| Crystal | Space group | System | Method | Remark | Result |
|---|---|---|---|---|---|
| TiSnS4 | P21/c, #14 | (001)-oriented surface, 12.2 Å film | PBEsol | - | electron affinity 5.32 eV |
| Hf2Fe3Sn | P63/mmc, #194 | - | r2SCAN | - | lattice parameter a 5.109 Å; c-axis length 8.474 Å |
| Fe5Si3 | P63/mcm, #193 | point defect Ir_Fe (8-fold site), 1 in 20 | r2SCAN | doubtful | substitutional energy 0.00 eV |
| TiNi7 | Fm-3m | Hf substituting for Ti, 1 in 4 | HSE06 | doubtful: the cells may be in different spin or electronic states, so their differences needn't come from the stated change | electronic density of states near the Fermi level (within about 0.4 eV) 0.227 states/eV per atom; spin polarization near the Fermi level -28.40 %; total magnetic moment per cell 13.31 μB |